Task: estimate the r2SCAN result for Mg2Cu3S4Te in R3m (-1.5% uniaxial strain along [0001]).
Answer: mean transverse normal strain 0.460 %

Task: estimate the r2SCAN+D3(BJ) result for ordered GaTe0.125Se0.875 in P3m1, No. 156 (uniaxially strained by +1.5% along [11-20]).
Answer: mean transverse normal strain -0.355 %

Task: estimate the r2SCAN result for Ba3In2O6 in I4/mmm, No. 139 (uniaxially strained by -1% along [110]).
Answer: mean transverse normal strain 0.259 %

Q: What does r2SCAN+D3(BJ) give for Hf4TiS6Se4 in P3m1, No. 156 (uniaxially strained by -0.5% along [1-100])?
A: The mean transverse normal strain is 0.093 %.

Q: What does r2SCAN give for LaIrZn in P-6m2, No. 187 (uniaxially strained by +2.4% along [1-100])?
A: The mean transverse normal strain is -1.148 %.

Task: estimate the r2SCAN result for RhPt2Sn in P4/mmm (+2.4% uniaxial strain along [110]).
Answer: mean transverse normal strain -0.730 %

Task: estimate the r2SCAN result for β-MoGe2 in I4/mmm (-0.8% uniaxial strain along [001]).
Answer: mean transverse normal strain 0.151 %

Q: What does r2SCAN give for InAl2N3 in P3m1, No. 156 (uniaxially strained by -3% along [0001])?
A: The mean transverse normal strain is 0.677 %.

Q: What does r2SCAN+D3(BJ) give for 3R-MoSe2 (uniaxially strained by -2.4% along [0001])?
A: The mean transverse normal strain is 0.180 %.

Q: What does r2SCAN give for NiAs-type NbS (uniaxially strained by -1% along [1-100])?
A: The mean transverse normal strain is 0.327 %.

Q: What does r2SCAN give for wurtzite BP (uniaxially strained by +0.8% along [11-20])?
A: The mean transverse normal strain is -0.065 %.

Q: What does HSE06 give for 3R-AgInO2 (uniaxially strained by -2.4% along [1-100])?
A: The mean transverse normal strain is 0.625 %.

Task: estimate the PBEsol result for FeCo4Mn in P6/mmm, No. 191 (uniaxially strained by +1.2% along [0001]) (remark: doubtful).
Answer: mean transverse normal strain -0.128 %

Task: estimate the r2SCAN result for Li2Hg2PSb in R3m (-0.5% uniaxial strain along [1-100]).
Answer: mean transverse normal strain 0.148 %

Q: What does r2SCAN give for NiCu2 in I4/mmm (-1.6% uniaxial strain along [110])?
A: The mean transverse normal strain is 0.686 %.

Task: estimate the r2SCAN result for anatase TiO2 in I4_1/amd, No. 141 (uniaxially strained by -0.8% along [001]).
Answer: mean transverse normal strain 0.233 %

Q: What does PBEsol give for TaRu3Ge2 in P4/mmm, No. 123 (uniaxially strained by +0.8% along [001])?
A: The mean transverse normal strain is -0.289 %.

Task: estimate the r2SCAN+D3(BJ) result for Ta2Sn2S7Se in P3m1 (-0.75% uniaxial strain along [11-20]).
Answer: mean transverse normal strain 0.184 %

Task: estimate the r2SCAN result for TaRuCo in P63/mmc (+3% uniaxial strain along [0001]).
Answer: mean transverse normal strain -0.703 %

Q: What does r2SCAN give for zircon-type LuVO4 in I4_1/amd, No. 141 (uniaxially strained by +2% along [110])?
A: The mean transverse normal strain is -0.789 %.

Task: estimate the r2SCAN result for SrTe in P6_3/mmc, No. 194 (uniaxially strained by +2.4% along [11-20]).
Answer: mean transverse normal strain -0.642 %

Q: What does r2SCAN give for gurimite (Ba3V2O8) (uniaxially strained by +1.5% along [1-100])?
A: The mean transverse normal strain is -0.420 %.

Task: estimate the r2SCAN result for 2H-SiC (uniaxially strained by -0.5% along [11-20]).
Answer: mean transverse normal strain 0.064 %

Task: estimate the r2SCAN result for ordered Ge0.25Si0.75 in R-3, No. 148 (uniaxially strained by +1% along [0001]).
Answer: mean transverse normal strain -0.179 %